{"formula": "a free-standing (011) film of 8 cation layers cut from monoclinic (P21/c) HfO2", "case": "with 3 HCl taken up on each face per 37 Å² cell", "xc": "r²SCAN on r²SCAN+rVV10 geometries", "remark": "not checked against measurements", "γ_surf (mean of both faces, relative to the crystal and free HCl at 0 K) [J m⁻²]": -0.23, "relative energy (references: bulk monoclinic P21/c and free HCl, 0 K) [meV per cation]": -67.5, "energy of adsorption on the initially bare film, per HCl (negative when energetically favoured) [eV]": -1.538}
{"formula": "free-standing Hf0.5Zr0.5O2 slab (parent phase: tetragonal P42/nmc, orientation: (110), cation layers: 6)", "case": "indexed using lattice parameters 3.6, 3.6 and 5.2 Å, Hf planes alternating with Zr planes, 1 O-to-NH exchange(s) per 26 Å² on each of the two surfaces", "xc": "PBEsol on r²SCAN+rVV10 geometries", "remark": "not checked against measurements; it may have no barrier to the lower form; only metastable", "γ_surf (mean of both faces, relative to the crystal and free NH3 and H2O at 0 K) [J m⁻²]": 2.38, "energy with respect to the bulk monoclinic (P21/c) phase and isolated NH3 and H2O molecules at 0 K [meV per cation]": 754.6, "energy of reaction of the bare film with NH3 to release H2O, per O replaced by NH (exothermic if negative) [eV]": 0.839}
{"formula": "freestanding (101)-oriented ZrO2 thin film 8 cation layers thick, cut from the ferroelectric orthorhombic Pca2_1 phase", "case": "spontaneous polarization along c, positive termination gains 1 F⁻ and negative termination has 1 O swapped for F, both per 37 Å²", "xc": "HSE06 on r²SCAN+rVV10 geometries", "remark": "not checked against measurements", "γ_surf (mean of both faces, relative to the crystal and free HF and H2O at 0 K) [J m⁻²]": 0.92, "energy with respect to the bulk monoclinic (P21/c) phase and isolated HF and H2O molecules at 0 K [meV per cation]": 329.8, "E_rel of the parent crystal (reference: bulk monoclinic P21/c) [meV per cation]": 62.7, "energy change ΔE on adding charges to the faces of the bare film by uptake of HF and loss of H2O (per pair, negative when favoured) [eV]": -3.957, "difference in vacuum energy level, positively poled face minus negatively poled face [eV]": -0.67, "shift in bulk-based ionization potential from the bare-slab value (averaged over both surfaces) [eV]": 0.45}